Computed values

Ga2PBr [P3m1] | DFT-LDA | formation energy -0.3 eV/atom
ZrHfCN [R3m] | LAK | formation energy -1.5 eV/atom
Si3NbC4 [Cmmm] | DFT (r2SCAN) | formation energy 0.4 eV/atom
Li2NaGa2 [I4/mmm] | RPBE | formation energy -0.1 eV/atom